Computed values

Calculations on the bond-breaking step that turns adsorbed CH2CH into adsorbed C2H2 plus hydrogen adatom on Al/Ni-terminated NiAl(110) with rev-vdW-DF2 (remark: this method missed its lab check) yield an activation barrier from the adsorbed reactant of 0.55 eV.